Calculations on BaMo₃Te₃ (P6₃/m, #176) (compare: mixture) with PBE against the same mixture yield a formation energy from competing phases (GGA-PBE) of 77 meV atom⁻¹.

Calculations on Pd₂Cu₂Zn₃Sn (R3̄m, #166) (compare: mixture) with PBE against the same mixture yield a formation energy from competing phases (GGA-PBE) of 54 meV atom⁻¹.

Calculations on PbBiTe (P3m1) (compare: mixture) with PBE against the same mixture yield a formation energy from competing phases (GGA-PBE) of 283 meV atom⁻¹.

With PBE against the same mixture, we obtain for BaSn₃ (P6₃/mmc, #194) (compare: mixture) a formation energy from competing phases (GGA-PBE) of -25 meV atom⁻¹.

Calculations on CaNiH₃ (Pm3̄m, #221) (compare: mixture) with PBE against the same mixture yield a formation energy from competing phases (GGA-PBE) of -33 meV atom⁻¹.

With PBE against the same mixture, we obtain for ZrBe₂ (P6/mmm, #191) (compare: mixture) a formation energy from competing phases (GGA-PBE) of 28 meV atom⁻¹.

With PBE against the same mixture, we obtain for NdNiAs (P63/mmc) (compare: mixture) a formation energy from competing phases (GGA-PBE) of -24 meV atom⁻¹.

Calculations on SrGeS2 (P21/m) (compare: mixture) with PBE against the same mixture yield a formation energy from competing phases (GGA-PBE) of 13 meV atom⁻¹.

With PBE against the same mixture, we obtain for SrZn4Al (Cmmm) (compare: mixture) a formation energy from competing phases (GGA-PBE) of 17 meV atom⁻¹.

With PBE against the same mixture, we obtain for FeNi₂P₂ (P4̄m2, #115) (compare: mixture) a formation energy from competing phases (GGA-PBE) of 88 meV atom⁻¹.

Calculations on Li₃(N₃)Cl₂ (C2/m, #12) (compare: mixture) with PBE against the same mixture yield a formation energy from competing phases (GGA-PBE) of 43 meV atom⁻¹.

With PBE against the same mixture, we obtain for Li₂TmTl₅ (P4/mmm, #123) (compare: mixture) a formation energy from competing phases (GGA-PBE) of 30 meV atom⁻¹.

Calculations on Ti₄O₅ (I4/m, #87) (compare: mixture) with PBE against the same mixture yield a formation energy from competing phases (GGA-PBE) of 42 meV atom⁻¹.

Calculations on molybdenum borocarbide (Cmcm, #63) (compare: mixture) with PBE against the same mixture yield a formation energy from competing phases (GGA-PBE) of 50 meV atom⁻¹.